HISS gives H_i near the Si3N4/GaN interface, both polar faces of GaN (2.5 Å inside GaN from interface 2, where its N face (000-1) meets Si3N4, charge +1 geometry bonded to 1 N, charge -1 geometry bonded to 2 Ga) (remark: one site in one model; shallow levels aren't counted) a stable charge state q at EF = EV (GaN) of 1 e and an equilibrium charge state with EF at the conduction band edge of GaN of -1 e.